With MS2, we obtain for Al5 N2 Sb3 (Imm2) an electronic DOS in a window of about ±0.2 eV centered on the Fermi energy of 0.164 states/eV per atom.
Calculations on Cd2 Pb1 S3 (Imm2) with DFT (LDA) (remark: doubtful) yield a reciprocal of the direction-averaged inverse hole effective mass of 1.144 m0.
Calculations on BaMgAsBr (P4/nmm) with DFT-r2SCAN yield a computed bandgap of 1.64 eV.
Calculations on WC-type niobium nitride (-2% uniaxial strain along [11-20]) with DFT-PBEsol yield a lowest optical-branch frequency at the BZ center (negative for an imaginary mode) of 532.0 cm⁻¹.